Computed values

Crystal; Symmetry; Case; Functional; Remark; Result
hafnium- and carbon-doped cubic rocksalt AlN (8.33% of cation sites and 8.33% of anion sites, respectively); -; stress-free, Al44Hf4C4N44 SQS supercell, one configuration; HSE06 on r2SCAN+rVV10 geometries; the same calculation in r2SCAN+rVV10 missed its lab check; total energy difference with respect to the wurtzite phase 290.9 meV per formula unit
P-doped silica glass (PSG, atomic P/Si = 1/8, Si32P4O74 supercell); -; reaction Si-O + H2O → Si-OH + H-O of one molecule with one Si-O bond, attack on Si bonded to 4 O, cleaving one typical 1.62 Å bond to O that bridges 2 Si at 137°; r2SCAN on r2SCAN+rVV10 geometries; "the same calculation in r2SCAN+rVV10 missed its lab check on reaction energies; the glass is a bond-switching model; includes a lasting rearrangement of the glass"; reaction energy relative to the gas-phase molecule and the pristine glass (negative = exothermic) 0.32 eV
carbon-doped Hf0.5Zr0.5O2, monoclinic P21/c polymorph, 6.25% cation-site doping; -; stress-free, Hf15Zr15C2O64 SQS supercell, one configuration; r2SCAN+rVV10; not checked against measurements; "min(apc, bpc, cpc) 5.146 Å; intermediate pseudocubic lattice parameter 5.157 Å; longest edge of the pseudocubic cell 5.311 Å"
low-density amorphous InGaZnO4 (5.24 g/cm³); -; "O atom (bonded to 2 In, 1 Ga and 1 Zn; to 1 In, 1 Ga and 1 Zn without the defect; 3.41 Å from the defect) at an O vacancy (charge 0; the missing O was bonded to 2 Ga and 1 Zn; nearest metals Zn at 1.4 Å, Ga at 1.7 Å, Ga at 2.8 Å, Ga at 3.6 Å and In at 3.7 Å)"; HSE06 on r2SCAN geometries; "such values missed their lab check; a learned potential made the glass"; ¹⁷O quadrupolar coupling constant C_Q 2.12 MHz
amorphous Si2N2O surface with 1.7 NH2/nm², 3.4 OH/nm² and 3.4 NH/nm²; -; etch step (*NH)2(*O)Si(OH) + HF(g) → (*NH)2(*O)SiF + H2O(g) (HF replacing OH), Si center, neighbors before reaction O (1.62 Å), O (1.66 Å), N (1.70 Å) and N (1.73 Å), scission of the 1.62 Å bond, 1.18 nm² cell; HSE06-D3(BJ)//r2SCAN+rVV10; "not checked against measurements; one patch of a glass that a learned potential made; one site of one small amorphous model; the surface is metastable, as it has a lower form"; ΔE_ads prior to reaction (< 0 when bound) -0.58 eV
gas-phase ion-pair formation e⁻ + PMe3 → PMe2⁺ + CH3⁻ + e⁻; -; -; PBE0-D3(BJ)//ωB97X-D3(BJ); not checked against measurements; minimum energy thermochemically required for the reaction at 0 K 11.07 eV
gaseous Rh(CO)(CNMe); -; name: carbonyl(methyl isocyanide)rhodium; ωB97M-V//ωB97X-D3(BJ); not checked against measurements; vertical IE 6.83 eV
pristine (-111) facet of m-HfO2; -; "C atom (bonded to 2 H, C and Ga; C-C 1.53 Å, C-Ga 1.98 Å) of intact adsorbed GaEt3, coverage 0.76 × 10¹⁴ cm⁻²"; r2SCAN ΔSCF on r2SCAN+rVV10 geometries; its lab check passed, but had no case like this; binding energy Eb of the carbon 1s level with respect to the vacuum level of the surface without adsorbates (calibrated to one measured line) 288.34 eV
Pt(CH3)3/Pt(111); -; -; rev-vdW-DF2; -; "net Bader charge of the adsorbate 0.37 e; work function change upon adsorption at one adsorbate per 1.29 nm² -0.77 eV; largest harmonic frequency of the adsorbed species 3053 1/cm"
(100)-oriented t-HfO2 (P42/nmc) between two molybdenum (110) electrodes shorted together; -; 8 cation planes thick, clamped to the polar phase's lattice, pseudocubic indices, fourfold axis in the plane along the polar phase's long axis, bcc Mo strained to fit the film, abrupt single-domain model, at the narrower of its two interfaces; r2SCAN+rVV10; "not checked against measurements; the film reconstructed here"; "distance between the film's outermost cation plane and the first electrode plane 2.66 Å; electrode rumpling (first atomic layer) 0.29 Å; area-normalized Bader charge of the adjacent half-electrode 2.01 e/nm²; Bader atomic charge averaged over the film's outermost O atoms -1.27 e; largest outward offset of the film's O from its terminal cation layer 1.24 Å"
Si(100)-(2×1), with one Cl on each dimer atom; -; etch step (*Si)2(*SiCl)Si• + NF3(g) → (*Si)2(*SiCl)SiF + NF2(g) (the dangling bond taking F from NF3), 1.18 nm² cell; r2SCAN+rVV10; not checked against measurements; "ΔE_ads prior to reaction (< 0 when bound) -0.19 eV; energy of reaction for infinitely separated reactants and products -3.19 eV; E(adsorbed products) − E(separated reactants) -3.34 eV; desorption energy of the gas-phase product 0.15 eV"
water-induced Ge–Si bond scission in aqueous GeH(SiH3)(OH)-SiH3 (a molecular model of SiGe); -; 3 additional explicit water molecules, pure water, direct pathway without an adduct; LC-ωPBE-D3(BJ)/SMD//B3LYP-D4; "this method missed its lab check; ωB97M-V's barriers for Ge and SiGe are far above those from measured etch rates"; "overall free-energy barrier ΔG‡ (25 °C, largest climb from the reactants or any earlier minimum) 176.7 kJ/mol; log10 k (Eyring, per bond, k in s⁻¹, 25 °C, pure water) -18.2"
Al(111)/wz-Al0.67Sc0.33N(0001)/Al(111) heterostructure under short-circuit conditions; -; 8 cation planes thick, ordered alloy with zigzag chains of the rarer cation, fcc Al strained to fit the film, abrupt single-domain model, with 1 N added for each outermost cation at its top interface, polarized away from the top interface, at the interface that the polarization points toward; r2SCAN+rVV10; "not checked against measurements; an electrode reconstructed"; "distance between the film's outermost cation plane and the first electrode plane 2.71 Å; electrode rumpling (first atomic layer) 0.07 Å; area-normalized Bader charge of the adjacent half-electrode -2.78 e/nm²; Bader atomic charge averaged over the film's outermost N atoms -2.24 e; largest outward offset of the film's N from its terminal cation layer -0.50 Å"
clean (111) surface of copper; -; "reaction [C5H9O2]* + HfCp(NMe2)3 → NMe2* + [C5H9O2]Hf(C5H5)(NMe2)2* (HfCp(NMe2)3 = (cyclopentadienyl)tris(dimethylamido)hafnium) at a full inhibitor layer of pivalic acid (bound by tBuCOOH → C5H9O2* + ½ H2; 3.4 per nm²), 1.48 nm² periodic slab model"; rev-vdW-DF2//r2SCAN+rVV10; "not checked against measurements; a higher saddle may lie on the way; a surface atom is drawn up, over an unknown barrier; an unconfirmed saddle"; "energy of the transition state with respect to the separated reactants 2.01 eV; ETS − EIS, with the adsorbed state as initial state (IS) 2.58 eV"
the gas-phase reaction CH2CHC(O)CHCHCCH → CH2CHCO + CHCHCCH; -; -; r2SCAN-D4//PBE0-D3(BJ); not checked against measurements; enthalpy of reaction at 298 K 366.4 kJ/mol
H2F3⁻-induced splitting of SiH2(GeH3)-GeH3 (SiGe model cluster) at its Si–Ge bond under aqueous conditions; -; 3 extra explicit H2O, [etchant] = 1 M, associative pathway; ωB97M-V/SMD//B3LYP-D4; this method missed its lab check; "electronic energy ΔE of the prereaction complex referenced to the free reactants -25.6 kJ/mol; ΔE_elec of TS1 (Si–F formation, 2 H transfers) vs. separated reactants 10.1 kJ/mol; electronic energy of INT1 (adduct) relative to the isolated reactants -1.7 kJ/mol; electronic energy of the second intermediate (bond cleaved, new group on the central atom) relative to the separated reactants 24.0 kJ/mol; electronic energy of TS3 (4 H transfers) relative to the separated reactants 43.0 kJ/mol; ΔE_elec of the product complex vs. separated reactants -101.4 kJ/mol"
gaseous AlEt3(NH2Me); -; -; PBE0-D3(BJ); -; "coordination bond length Al-C, central atom to ligand 1.990 Å; coordination bond length Al-N, central atom to ligand 2.061 Å; q(Al) of the central atom, IAO 1.02 e; q_Bader(Al), central atom 2.34 e"
free-standing (101)-cut membrane of rutile-structured SnO2 (P42/mnm) comprising 6 cationic layers; -; pristine surface; r2SCAN+rVV10; not checked against measurements; "ECoN in cation layer 1 from the surface (mean of both sides) 4.8; ECoN in cation layer 2 from the surface (mean of both sides) 6.0; ECoN in cation layer 3 from the surface (mean of both sides) 6.0"
an O vacancy near the interface of amorphous ZrO2 on amorphous SiO2; -; 0.3 Å into the amorphous ZrO2 from interface 1, total charge +2, reaction: H in the O vacancy + H on a nearby anion → the vacancy + H2; HISS; "one path at one site in one model; the reactants have a lower arrangement; not checked against measurements"; "activation barrier in the forward direction 1.97 eV; reaction energy ΔEr (EFS − EIS) 0.23 eV"
the reaction Ti(CH3CH(CH3)O)4* → Ti(CH3CH(CH3)O)3* + CH3CH(CH3)O* on Si-terminated C54-TiSi2(111) precovered with 17.6 Ti per nm²; -; 1.82 nm² cell; r2SCAN+rVV10//rev-vdW-DF2; "the same calculation in rev-vdW-DF2 missed its lab check on clean surfaces' barriers; may include the slab's own magnetism; an adsorbed state may be short-lived; only an estimate, as no saddle converged"; activation energy from the adsorbed reactant 0.17 eV
α-cristobalite SiO2(101) with 4.9 single silanols per nm²; -; reacted Hf(NEtMe)4 (turned into C12H34HfN4 (with H2 from the slab, on O)), coverage 0.61 per nm²; r2SCAN on r2SCAN+rVV10 geometries; other products may be lower; ΔE_vac (adsorbate-covered minus adsorbate-free surface) -1.44 eV
one Co atom on free-standing monolayer GaSe with one Se vacancy in the upper face; -; -; rev-vdW-DF2 on r2SCAN+rVV10 geometries; "not checked against measurements; a trap on the path costs more to leave; from below, a trap on the path costs more to leave; leaving the opening costs more"; "permeation barrier through the sheet from the upper side, relative to the adsorption site where the atom lands 0.98 eV; through-layer migration barrier for an atom landing on the lower face, relative to its landing site 0.13 eV"
reaction 2 TiSi(s) + Si2H6(g) → 2 TiSi2(s) + 3 H2(g); -; -; r2SCAN+rVV10//rev-vdW-DF2; not checked against measurements; "reaction energy (electronic) -0.53 eV; free energy change of the reaction at 200 °C, 1 bar of each gas -1.56 eV; free energy change of the reaction at 300 °C, 1 bar of each gas -1.75 eV; free energy change of the reaction at 400 °C, 1 bar of each gas -1.94 eV"
monoclinic zirconium oxide; -; tantalum interstitial defect (Ta_i), growth conditions chosen to minimise the dopant's formation energy, Ta chemical potential 0 eV referenced to the element; r2SCAN with HSE06 band edges; "a lower state may be missing; not checked against measurements"; "formation energy E_f of the defect with charge +3 for a Fermi level at the top of the valence band -6.23 eV; formation energy E_f of the defect with charge +2 for a Fermi level at the top of the valence band -2.92 eV; formation energy E_f of the defect with charge +1 for a Fermi level at the top of the valence band 1.07 eV"
gaseous ZnS⁺; -; doublet, cation of: zinc monosulfide; ωB97X-D3(BJ); -; "ZPVE 0.026 eV; vibrational frequency (harmonic) 418 1/cm"
gaseous SnS; -; name: tin monosulfide; ωB97M-V without VV10//ωB97X-D3(BJ); -; total dipole moment 3.47 D
single gas-phase pair of neutral As and W atoms; -; lowest electronic state found, unrestricted calculation; scalar-relativistic r2SCAN; -; "net unpaired electron count at an internuclear distance of 0.35 Å 1; net unpaired electron count at an internuclear distance of 0.4 Å 1; net unpaired electron count at an internuclear distance of 0.45 Å 1; net unpaired electron count at an internuclear distance of 0.5 Å 1; net unpaired electron count at an internuclear distance of 0.6 Å 1; net unpaired electron count at an internuclear distance of 0.7 Å 1"
gas-phase fragmentation [InBr3(CO)]⁺ → [InBr3]⁺ + CO; -; -; ωB97M-V//ωB97X-D3(BJ); not checked against measurements; dissociation energy (T = 0 K) 0.60 eV
the reaction C2H5* → C2H4* + H* on Al-terminated RuAl(100) precovered with 9.3 Al per nm²; -; 1.07 nm² cell; optB88-vdW//rev-vdW-DF2; the same calculation in rev-vdW-DF2 missed its lab check on clean surfaces' barriers; "activation energy from the adsorbed reactant 1.62 eV; ETS − E(separately adsorbed products) 1.15 eV; ΔETS relative to the clean surface (gas-phase reference for both) 0.57 eV"
tetragonal barium titanium oxide; -; arsenic at the titanium position (As_Ti); r²SCAN; the perfect host is probably unstable at 0 K; "Bader charge of the As atom in charge state +1 2.78 e; Bader charge of the As atom in charge state -1 1.80 e"
the reaction Al(N(CH3)2)3F* → Al(N(CH3)2)3* + F* on Al-terminated Al3Ta(110); -; -; harmonic transition-state theory on r2SCAN+rVV10//rev-vdW-DF2; the same calculation in rev-vdW-DF2 missed its lab check on barriers; "log10(kf/s⁻¹) at 200 °C 8.3; log10(kf/s⁻¹) at 300 °C 9.3; log10(kf/s⁻¹) at 400 °C 10.1; log10 of the reverse rate constant in s⁻¹ at 300 °C, per site at unit coverages 7.0"
cubic aluminum; Fm-3m, #225; surface step with line direction [011] on the (100) plane, unreconstructed, monatomic step, from vicinal (3 -1 1), terrace width 4.3 Å; RPBE on rescaled PBEsol geometries; "rough, as it depends on the slab's thickness; such dipoles came out smaller than the few measured ones"; step-edge dipole p_step per unit cell along the step (positive if the work function drops) 0.036 D